DFT results

polar o-phase (Pca21) Hf$_{0.5}$Zr$_{0.5}$O$_2$ (111) film with 5 layers of metal ions and vacuum on both sides, polarized along c, alternating planes of hafnium and zirconium, F⁻ attached to the positive face and fluorine substituted for oxygen on the negative face, 1 of each per 45 Å²; r²SCAN+rVV10 (remark: not checked against measurements; the k-mesh can miss a band edge); IE (positive polar face) 7.43 eV; ionisation energy at the polarisation's negative face 6.93 eV; electron affinity of the positive polar surface 3.12 eV; E$_{vac}$ − E$_{CBM}$ at the negative polar face 2.63 eV; computed electronic band gap (counting any surface states) 4.30 eV